We ran B3LYP-D4/C-PCM with 12 explicit outer waters on aqueous [In(H3SiO4)(H2O)5]²⁺ (octahedral, singlet, ligand bound by 1 O, protonated at O ×3; ligand, in any protonation state: silicate) and found that its mean bond length from In to the ligand's O is 2.089 Å, its mean bond length from In to water is 2.225 Å, its number of hydrogen bonds donated to the outer waters is 11 and its number of hydrogen bonds accepted from the outer waters is 3. We ran ωB97M-V//r2SCAN+rVV10 on SiMe3(NEt2) adsorbed on amorphous SiO2 with 4.1 Si-CH3 per nm² (coverage 0.69 per nm², intact) (remark: not checked against measurements; one small patch, and a learned potential made the glass) and found that its adsorption energy (negative if bound) is -0.72 eV. We ran B2GP-PLYP-D3(BJ)//ωB97X-D3(BJ) on the gas-phase ion-pair formation e⁻ + SiMeCl2 → SiCl2⁻ + CH3⁺ + e⁻ (remark: not checked against measurements) and found that its thermochemical threshold energy at 0 K is 10.64 eV. When shear displacement of 1/3[-1-123] across the (11-22) slip plane in hexagonal InAs (indium(III) arsenide) [P63mc] (between atomic planes 1.38 Å apart) is calculated with HSE06 on r2SCAN geometries (remark: not checked against measurements; the cell has little or no gap), the unstable stacking fault energy (also relaxed sideways) is 1309 mJ/m². We ran LAK on r2SCAN geometries on an O atom (bonded to 1 Ga and 3 Zn; 3.18 Å from the defect) at an O vacancy (charge +2; the missing O was bonded to 1 In, 1 Ga and 2 Zn; nearest metals In at 2.4 Å, Zn at 2.4 Å, Ga at 2.6 Å, Zn at 3.0 Å and Zn at 3.2 Å) in amorphous InGaZnO4 (cooled at 270 K/ps) (remark: such values missed their lab check; a learned potential made the glass) and found that its quadrupole coupling C_Q of ¹⁷O is 2.25 MHz. We ran HSE on the complex formed by the H interstitial and an O interstitial in monoclinic gallia (in its lowest form at each charge) (remark: the pair may not be bound; the supercell may bias an open shell's anisotropy; not checked against measurements) and found that its change in formation energy at a hydrostatic volume change of -1.5% (charge +2, Fermi level at the valence band top) is 210 meV, its change in formation energy at a hydrostatic volume change of +1.5% (charge +2, Fermi level at the valence band top) is -208 meV, its change in formation energy at -2% biaxial strain in the (001) plane (charge +2, Fermi level at the valence band top) is 405 meV, its change in formation energy at +2% biaxial strain in the (001) plane (charge +2, Fermi level at the valence band top) is -146 meV, its change in formation energy at -1% strain under uniaxial stress along [100] (charge +2, Fermi level at the valence band top) is 34 meV and its change in formation energy at +1% strain under uniaxial stress along [100] (charge +2, Fermi level at the valence band top) is -28 meV. When the gas-phase dissociative ionization e⁻ + CoCl2(OMe2) → CoCl2 + Me2O⁺ + 2 e⁻ is calculated with PBE0-D3(BJ)//ωB97X-D3(BJ) (remark: not checked against measurements), the thermochemical threshold energy at 0 K is 10.44 eV. When Mo(CH2CHCH2)(CO)2(ads) → Mo(CH2CHCH2)(CO)(ads) + CO(ads) on Mo(321) is calculated with harmonic transition-state theory on r2SCAN+rVV10//rev-vdW-DF2 (remark: the same calculation in rev-vdW-DF2 missed its lab check on barriers; the saddle has no imaginary mode on a rigid slab), the log10 of the forward rate constant in s⁻¹ (200 °C) is 7.2, the log10 of the forward rate constant in s⁻¹ (300 °C) is 8.2, the log10 of the forward rate constant in s⁻¹ (400 °C) is 8.8 and the log10 of the backward rate constant in s⁻¹ (300 °C, per site at unit coverages) is 7.3. We ran HSE06-D3(BJ) on r2SCAN+rVV10 geometries on a bilayer of WSSe (S-W-Se from the bottom) on WSSe (Se-W-S from the bottom) in AbA AbA stacking (sites lettered from the bottom, anions in capitals) (remark: not checked against measurements; sensitive to the layer spacing, which this method didn't relax) and found that its energy relative to AbA BcB stacking is 132.69 meV per unit cell. We ran r2SCAN+rVV10 on an O atom (bonded to Ru) of intact adsorbed RuO4 on amorphous Si3N4 with 4.3 NH2 and 4.3 NH per nm² (coverage 0.86 per nm²) (remark: one small patch, and a learned potential made the glass; the surface is metastable, as it has a lower form; a bond of the surface opens) and found that its bond length O-Ru is 1.74 Å and its height above the adsorbate-free surface's top heavy atom is 1.8 Å. We ran rev-vdW-DF2 on the reaction Ru(EtCp)* + O* → Ru(cyclo[C(CH2CH2)CHCHCHCH])* + OH* on Ru(10-11) (remark: this method missed its lab check) and found that its activation barrier from the separately adsorbed reactants is 1.53 eV. We ran ωB97M-V//PBE0-D3(BJ) on the gas-phase reaction Al(N(CH3)2)Cl2 → AlHCl2 + CH3NCH2 (remark: this method missed its lab check on main-group barriers; the saddle lies below the separated products) and found that its activation enthalpy at 298 K (one step) is 164.9 kJ/mol.